Computed values

r²SCAN on HSE06 geometries gives the F_i-C_O complex in monoclinic hafnium(IV) oxide (charge 0, spin 1/2, on the O site with 3 Hf at a mean 2.08 Å, about C1 symmetry, nucleus: Hf with 7 O at 2.09 to 2.27 Å and 1 C at 2.21 Å, 2.21 Å from the atom with the most spin) (remark: a lower, rearranged state exists; the isotropic part lacks core polarization) an isotropic hyperfine coupling constant of ¹⁷⁷Hf of -18.7 MHz and a ¹⁷⁷Hf anisotropic hyperfine parameter b (A∥ = a + 2b) of 0.45 MHz.